Calculated properties

Formula & Case & Functional & Remark & E$_B$(Si 2p3/2) (adsorbate-free surface E$_{vac}$ = 0, calibrated to one experimental line) [eV] & ΔE$_B$(Si 2p3/2) relative to the substrate line [eV] \\
\hline
OH/H-terminated Si(100)-(2×1) (one of each per dimer, all OH on the same side of the dimer row) & surface Si atom (bonded to 3 Si, and to F of the adsorbate; 2.8 Å below the adsorbate-free surface's top heavy atom; one of 2 alike) beside reacted ClF3 (split into Cl (on Si) and 3 × F (on Si)), coverage 0.85 per nm² & PBEsol ΔSCF on r²SCAN+rVV10 geometries & other products may be lower & 104.58 & 0.87 \\
surface of dried amorphous SiO$_2$, with exposed Si atoms under strain and 1.4 free OH per square nanometre & surface Si atom (bonded to 3 O, and to N of the adsorbate; 1.4 Å below the adsorbate-free surface's top heavy atom) beside reacted SiH2(NEt2)2 (split into C4H12NSi (on O) and C4H10N (on Si)), coverage 0.69 per nm² & HSE06 ΔSCF on r²SCAN+rVV10 geometries & its lab check passed, but had no case like this; one small patch, and a learned potential made the glass; the surface is metastable, as it has a lower form; other products may be lower & 108.16 & -0.69 \\